Calculated properties

(100)-oriented FeIr2 surface [No. 12], 4.7 Å film by MACE-MPA-0 (machine-learned potential) (remark: not the ground state) => γ_surf 2.80 J/m2
Ta2Nb4As3P3 [No. 5], neutral As on the Nb site (site 3 of 3), 36-atom cell by HSE (remark: doubtful: the moment doesn't fit the electron count, so bands are partly filled on this k-mesh) => calculated HOMO-LUMO energy gap ΔEHL 0.000 eV, net μ_spin per cell 0.503 Bohr magnetons, maximum spin magnetic moment on a single atom 0.168 Bohr magnetons
Sr2SnPbH12 [No. 148] by SevenNet-l3i5 (machine-learned potential) => formation energy from the elements 0.15 eV atom⁻¹
Y3C [No. 71], Ca incorporated on the Y sublattice (site 1 of 2), 1 in 27 by HSE => electronic DOS in a window of about ±0.4 eV centered on the Fermi energy 0.773 states/eV per atom
Ba3NF3 [No. 11], As incorporated on the N sublattice, 1 in 4 by HSE => calculated largest energy gap near the Fermi level 2.232 eV, calculated HOMO-LUMO energy gap ΔEHL 2.232 eV
Tl2ZrBr6 [No. 148], free-standing 2D crystal, 1 layer by r2SCAN+rVV10 => average nearest-neighbor distance ⟨dNN⟩ 2.779 Å, thickness excluding van der Waals radii 3.037 Å, a-axis lattice constant 7.464 Å
Cs4Rb4ZnHgBi4 [C2/m] by GGA-PBEsol => effective mass of electrons 0.22 m_0
LaYRuCu [F-43m], (110) surface, 12.2 Å film by GGA-PBEsol => work function φ 3.06 eV
ordered Mg0.25Cd0.5Zn0.25S [No. 160], neutral Zn on the Mg site, 32-atom cell by r²SCAN => average outward breathing displacement of the defect's nearest neighbours -0.075 Å, largest atomic shift in the host crystal 0.091 Å
rock salt hafnium nitride [No. 225], As incorporated on the N sublattice, 1 in 27 by SCAN+rVV10 => electronic DOS in a window of about ±0.4 eV centered on the Fermi energy 0.291 states/eV per atom
MgFeBi2O6 [No. 146], Sc incorporated on the Mg sublattice, 1 in 4 by HSE => net μ_spin per cell 17 Bohr magnetons, maximum spin magnetic moment on a single atom 4.193 Bohr magnetons
(110)-oriented LaYAgZn surface [No. 216], 12.9 Å film by r2SCAN+SOC (remark: doubtful: it includes the strain energy of another functional's geometry) => γ_surf 0.94 J/m2
Pd2Te3, (10-10) film, about 11 Å thick by GGA-PBEsol (remark: doubtful) => electronic DOS in a window of about ±0.2 eV centered on the Fermi energy 0.344 states/eV per atom
(10-10)-oriented TiTaAl surface [No. 194], 3.9 Å film by EAM (force field) => γ_surf 1.27 J/m2
NiCu2Al3 [P4/mmm], Li substituting for Cu, 1 in 8 by r2SCAN+rVV10 => electronic DOS in a window of about ±0.4 eV centered on the Fermi energy 0.210 states/eV per atom
Nb3Ag2 [I4/mmm], (110) surface, 4.7 Å film by PET-MAD-S 1.6 (machine-learned potential) => γ_surf 1.70 J/m2